Simulation summary

- monoclinic Cu2ZnY2Se5 (space group Cm): r2SCAN avg. NN distance at the Y site (4 neighbors) 2.757 Å
- cubic Hf4N (space group Pm-3m), -2.25% [001] uniaxial strain: r2SCAN ρ 13.39 g cm⁻³, ⟨dNN⟩ 2.417 Å, shortest bond length from N to its first coordination sphere 2.199 Å, longest N–neighbour distance in the first coordination sphere 2.266 Å, average Poisson strain 0.729 %
- chalcopyrite cadmium tin diphosphide, +6.75% shear deformation between [001] and [100]: DD-RSH-CAM calculated lowest direct band-gap energy E_dir 0.844 eV [experimental value: unstrained CdSnP2 (chalcopyrite, I-42d): band gap 1.17 eV (direct, lowest interband transition A)]
- monoclinic Rb2SiF2Cl4 (space group C2/m): PBEsol electron effective mass 0.61 mₑ
- monoclinic CoTe5 (space group P2/m), at 3 GPa: HISS DOS near EF (about ±0.2 eV) 0.463 states/eV per atom
- Sc3Ni2Hg (space group P4/mmm): PBEsol (remark: without LO-TO splitting) highest optical phonon frequency at Γ 255 cm⁻¹
- rhombohedral ordered Hg0.4Zn0.6S (space group R3m), +1% [11-20] uniaxial strain: HSE06 calculated lowest direct band-gap energy E_dir 1.556 eV, elastic strain energy 0.462 meV atom⁻¹, uniaxial stress (tension positive) 0.661 GPa
- rhombohedral Cd2Pb2ZnSe5 (space group R3m), in the unit cell of Cd2Hg2ZnSe5: mBEEF calculated lowest direct band-gap energy E_dir 1.555 eV
- NaKInGaF6 (space group F-43m): optB88-vdW mean atomic volume 14.7 Å3/atom
- monoclinic BiTaO4 (bismuth orthotantalate) (space group P2/c): r2SCAN frequency of the highest optical mode at Γ in the computed cell 760.3 cm⁻¹
- trigonal In4Ga2P3As3 (space group P3m1), at 4 GPa: PET-OMat-S (machine-learned potential) lowest Γ-point phonon frequency excluding acoustic modes (imaginary reported as negative) 28.12 cm⁻¹
- tetragonal LaMn2AlGaGe (space group P4mm): HSE06 (remark: doubtful: it relaxed to a cell whose proportions differ from the given one's by over 8%) magnetic moment 1.49 Bohr magnetons per atom
- cubic Fe3IrN (space group Pm-3m): PBEsol magnetic moment 1.41 Bohr magnetons per atom
- trigonal Ba3P2O2Se6 (space group P-3m1), biaxially strained by +1.5% in the (0001) plane, cell otherwise fixed: r2SCAN (remark: without LO-TO splitting) highest optical phonon frequency at Γ 1082 cm⁻¹
- MgTi2O4 (space group Fd-3m), +2% uniaxial strain along [001]: HSE06 lowest Γ-point phonon frequency excluding acoustic modes (imaginary reported as negative) -84.84 cm⁻¹
- rhombohedral MoAu4 (space group R-3m): WC DOS near EF (about ±0.2 eV) 0.577 states/eV per atom